DFT results

Within HSE06 (partly with r²SCAN force constants) + T-matrix and Boltzmann transport, the Hf_C defect in 4H-SiC (P63mc, no. 186) (4H structure, Hf relaxed to an interstitial-like position next to the vacant hexagonal carbon site, defect charge +2, 1×10²⁰ defects per cm³, excluding scattering by free carriers) (remark: the same calculation in r2SCAN missed its lab check on dopants that give free carriers; the defect's scattering is probably a little low; from a small supercell, whose images affect the defect strongly) is found to have a mean phonon scattering rate at 2 THz due solely to defect-induced IFC changes of 0.43 ns⁻¹, a mean phonon scattering rate at 3 THz due solely to defect-induced IFC changes of 2.5 ns⁻¹, a mean phonon scattering rate at 4 THz due solely to defect-induced IFC changes of 9.9 ns⁻¹, a mean phonon scattering rate at 6 THz due solely to defect-induced IFC changes of 140 ns⁻¹, a mean phonon scattering rate at 8 THz due solely to defect-induced IFC changes of 250 ns⁻¹ and a mean phonon scattering rate at 12 THz due solely to defect-induced IFC changes of 240 ns⁻¹.
The Ni_Ga defect in beta-Ga2O3 (C2/m, no. 12) (octahedral Ga site, charge -1, 2 unpaired electrons, no free-carrier scattering, 1e20 defects/cm³) was studied in PBEsol (partly with r²SCAN force constants) + T-matrix and Boltzmann transport (remark: the same calculation in r2SCAN missed its lab check on dopants that give free carriers; the defect's scattering is probably a little low; leaves out scattering by the defect's spin or reorientation), where its mean phonon scattering rate at 1.5 THz due solely to defect-induced IFC changes equals 0.27 ns⁻¹, its mean phonon scattering rate at 2 THz due solely to defect-induced IFC changes equals 1.0 ns⁻¹, its mean phonon scattering rate at 3 THz due solely to defect-induced IFC changes equals 5.4 ns⁻¹, its mean phonon scattering rate at 4 THz due solely to defect-induced IFC changes equals 17 ns⁻¹ and its mean phonon scattering rate at 6 THz due solely to defect-induced IFC changes equals 21 ns⁻¹.
The Na_Zn defect in B4 ZnO (1×10²⁰ cm⁻³ of defects in the -1 charge state, neglecting phonon-carrier scattering) was studied in r²SCAN + T-matrix and Boltzmann transport (remark: this method missed its lab check on dopants that give free carriers; the defect's scattering is probably a little low; the longest shear waves are probably too slow), where its mean phonon scattering rate at 0.5 THz due solely to defect-induced IFC changes equals 0.036 ns⁻¹ and its mean phonon scattering rate at 1 THz due solely to defect-induced IFC changes equals 0.44 ns⁻¹.
Within HSE06 (partly with r²SCAN force constants) + T-matrix and Boltzmann transport, the Ru_C defect in diamond (C) (with 1 × 10²⁰ cm⁻³ of charge-neutral defects) (remark: the same calculation in r2SCAN missed its lab check; from a small supercell, whose images affect the defect strongly) is found to have a mean phonon scattering rate at 4 THz due solely to defect-induced IFC changes of 0.14 ns⁻¹, a mean phonon scattering rate at 6 THz due solely to defect-induced IFC changes of 0.74 ns⁻¹, a mean phonon scattering rate at 8 THz due solely to defect-induced IFC changes of 2.6 ns⁻¹, a mean phonon scattering rate at 12 THz due solely to defect-induced IFC changes of 33 ns⁻¹, a mean phonon scattering rate at 16 THz due solely to defect-induced IFC changes of 160 ns⁻¹ and a mean phonon scattering rate at 24 THz due solely to defect-induced IFC changes of 99 ns⁻¹.